DFT results

PbY2Si2S8 (#9) | r2SCAN | theoretical spin-orbit-corrected direct band-gap energy: 2.49 eV
RaZn2Si2O7 (#63) | r2SCAN | theoretical spin-orbit-corrected direct band-gap energy: 3.96 eV